| formula | symmetry | system | method | distance between the Si-O neighbours that the load stretches most (at 30% tensile strain) [Å] | distance between the Si-O neighbours that the load stretches most (at 33% tensile strain) [Å] | distance between the Si-O neighbours that the load stretches most (at 36% tensile strain) [Å] | distance between the Si-O neighbours that the load stretches most (at 39% tensile strain) [Å] | distance between the Si-O neighbours that the load stretches most (at 40.5% tensile strain) [Å] | distance between the Si-O neighbours that the load stretches most (at 42% tensile strain) [Å] |
|---|---|---|---|---|---|---|---|---|---|
| SiO2 | P3121, #152 | trigonal α-quartz lattice, 1D strain along the (0001) plane normal, transverse lattice vectors frozen | r²SCAN | 1.715 | 1.733 | 1.750 | 1.768 | 1.797 | 1.831 |